Computed values

[r²SCAN+rVV10//rev-vdW-DF2] acac* + H2O* → Hacac* + OH* on Mo(111), Hacac: acetylacetone (enol), acac: acetylacetonate (remark: not checked against measurements): reaction energy (each species adsorbed separately) = -0.03 eV